Computed values

When B27-TiB is calculated with r2SCAN, the energy release (−ΔE) on reactive uptake of H2 is 1.44 eV per molecule and the gravimetric H2 uptake in the first step is 0.86 %.